Simulation summary

[SevenNet-l3i5+D3(BJ) (machine-learned potential)] Ge3Bi3Sb2AsSe12, two-dimensional (2D) nanosheet (remark: doubtful: the cell and its end members may not have kept one structure): energy of mixing from GeBiSbSe4 and GeBiAsSe4 as such sheets = -4.333 meV/atom
[r2SCAN] Mg2Sn3O8 (P63mc), gold-on-magnesium substitution (Au_Mg) (4-fold site), 1 in 4: net spin moment of the cell = 0.999 μB, largest spin moment on one atom = 0.479 μB
[HSE06] rock-salt tin selenide (Fm-3m), (001) surface, 14.9 Å film: calculated band gap = 0.17 eV; vs measured: bulk SnSe (orthorhombic distorted rocksalt): band gap = 0.9 eV
[LDA] scacchite (manganese(II) chloride), two-dimensional (2D) nanosheet, 2 layers (remark: not the ground state): largest spin moment on one atom = 4.301 μB